First-principles data

crystal  case  method  remark  diffusion jump length λ [Å]  max. net displacement of a matrix atom in the diffusion jump [Å]  energy barrier for that single jump from its higher-energy side at coarser settings [eV]  diffusion barrier of that individual hop from its more stable site, with coarser settings [eV]
non-crystalline Ta₃N₅  one Ar atom, at one cell's bottleneck, in a ring of 5 Ta and 5 N atoms, centred 0.77 Å from the nearest atom of the undisturbed glass, closest contact Ar to N 2.65 Å  r2SCAN+rVV10  a learned potential made the glass; bonds of the glass change; a lower path may be missing  3.3  0.8  0.39  1.57
amorphous SiO₂ structure of typical density obtained via bond-switching moves  one HCl molecule, one amorphous cell, at the diffusion path's bottleneck, nearest atom 2.49 Å from its center in the gas-free matrix, minimum penetrant–matrix distance H–O 2.55 Å  r2SCAN+rVV10  the glass is a bond-switching model; the gas only turns or shifts at the saddle; the top is approximate, as no saddle converged  0.1  0.0  0.65  0.67